WMoS2Se2 (P-6m2), -0.5% biaxial strain in the (0001) plane by PBE+D3(BJ) → min. optical phonon freq. at Γ (imag. as negative) 30.41 cm^-1
tetragonal Sn2InCuP4 (I-4) by PET-OMAD-S (machine-learned potential) → min. optical phonon freq. at Γ (imag. as negative) 70.87 cm^-1
wurtzite InAs (P63mc) by PBE+D3(BJ) → min. optical phonon freq. at Γ (imag. as negative) 36.00 cm^-1
monoclinic InSe (C2/m) by r2SCAN+rVV10 → min. optical phonon freq. at Γ (imag. as negative) 61.05 cm^-1
CsCl-type ZnLa, -3% biaxial strain in the (111) plane by DFT (r2SCAN) → min. optical phonon freq. at Γ (imag. as negative) 109.6 cm^-1
PbZnSeTe (R3m) by DFT (PBE) → min. optical phonon freq. at Γ (imag. as negative) 20.36 cm^-1
cubic ScAlO3 (Pm-3m) by PET-OMat-S (machine-learned potential) → min. optical phonon freq. at Γ (imag. as negative) -257.8 cm^-1
tetragonal Al2RhRu (P4/mmm) by PET-OMat-S (machine-learned potential) → min. optical phonon freq. at Γ (imag. as negative) 148.0 cm^-1
HgIn2Se4 (I-4), +1.5% biaxial strain in the (001) plane, other dimensions held by PET-MAD-S 1.6 (machine-learned potential) → min. optical phonon freq. at Γ (imag. as negative) 41.01 cm^-1
orthorhombic NiSi (Pmmn), at 12 GPa by GFN1-xTB (tight binding) (remark: doubtful: it relaxed to a cell whose proportions differ from the given one's by over 8%) → min. optical phonon freq. at Γ (imag. as negative) 125.5 cm^-1
trigonal TiSiC2 (P3m1), on the lattice of ZrSiC2 by DFT (PBEsol) → min. optical phonon freq. at Γ (imag. as negative) 103.4 cm^-1
BaMgSe2 (R-3m), at 4 GPa by MACE-MPA-0 (machine-learned potential) → min. optical phonon freq. at Γ (imag. as negative) 106.5 cm^-1
Heusler InNi2Mg by DFT (PBE) → min. optical phonon freq. at Γ (imag. as negative) 129.3 cm^-1
tetragonal ZrAu4S4 (I-42m) by MACE-MPA-0 (machine-learned potential) → min. optical phonon freq. at Γ (imag. as negative) -35.74 cm^-1
orthorhombic AlGa2Sb3 (Imm2) by DFT (PBE) → min. optical phonon freq. at Γ (imag. as negative) 57.91 cm^-1
trigonal HgMgSeTe (P3m1), on the lattice of CdHgSeTe by PET-MAD-S 1.6 (machine-learned potential) → min. optical phonon freq. at Γ (imag. as negative) 30.09 cm^-1
Cs2CuBiF6 (P4/mmm) by PET-MAD-S 1.6 (machine-learned potential) → min. optical phonon freq. at Γ (imag. as negative) -29.67 cm^-1
trigonal AlScCu2O4 (P-3m1) by MACE-MPA-0 (machine-learned potential) → min. optical phonon freq. at Γ (imag. as negative) 58.94 cm^-1
trigonal PbGeNAs (P3m1) by PET-OMat-S (machine-learned potential) → min. optical phonon freq. at Γ (imag. as negative) 22.42 cm^-1
orthorhombic B7N2P3As2 (Imm2) by GFN1-xTB (tight binding) → min. optical phonon freq. at Γ (imag. as negative) 104.6 cm^-1
orthorhombic Ti2ZrHfN4 (Pmmm), +0.8% biaxial strain in the (010) plane by MACE-MPA-0 (machine-learned potential) → min. optical phonon freq. at Γ (imag. as negative) 64.84 cm^-1
trigonal VWHfC3 (P-3m1) by MACE-MPA-0 (machine-learned potential) → min. optical phonon freq. at Γ (imag. as negative) 53.93 cm^-1
trigonal GaIn2AsSb2 (P3m1) by DFT (r2SCAN) → min. optical phonon freq. at Γ (imag. as negative) 36.36 cm^-1
MoS2, sheet, -1.2% biaxial strain in its plane by REBO (force field) → min. optical phonon freq. at Γ (imag. as negative) 282.6 cm^-1